Calculated properties

1. breyite (CaO3Si): HSE06 calculated smallest valence-to-conduction band separation at the same k-point 6.66 eV
2. CrVO4-type VPO4 (Cmcm), start: r²SCAN: DFT (r²SCAN) band gap of the r2SCAN starting point for G0W0 0.85 eV
3. Ag2Se2Te (C2/m): r²SCAN+rVV10 formation energy from the elements 0.0 eV atom⁻¹
4. AlFe3Y2 (01-15) surface (R-3m): r2SCAN work function 3.3 eV
5. Ag3Au2Sn (R32): r2SCAN formation energy from the elements 0.0 eV atom⁻¹
6. Cs2HfO3 (Cmcm): HSE06 calculated band-gap energy 5.4 eV
7. AuCuSe3Te (P21/m): r2SCAN (remark: without scattering by electrons) r2SCAN phonon thermal conductivity in the a direction at 300 K from Boltzmann transport theory 1.53 W m⁻¹ K⁻¹, κ_ph(300 K) parallel to b from the Peierls–Boltzmann equation at the r²SCAN level 3.55 W m⁻¹ K⁻¹, lattice contribution to the c-axis thermal conductivity at 300 K from Boltzmann transport theory at the r2SCAN level 3.96 W m⁻¹ K⁻¹, isotopically pure average lattice thermal conductivity at 300 K (r2SCAN, BTE) 3.10 W m⁻¹ K⁻¹, maximum directional lattice thermal conductivity at 300 K from the Boltzmann transport equation with r2SCAN 4.23 W m⁻¹ K⁻¹
8. ordered BeTe0.6Se0.4 (I-4m2): r2SCAN maximum directional lattice thermal conductivity at 300 K from the Boltzmann transport equation with r2SCAN 41.70 W m⁻¹ K⁻¹, r2SCAN gain in phonon thermal conductivity at 300 K with all elements monoisotopic 36.41 %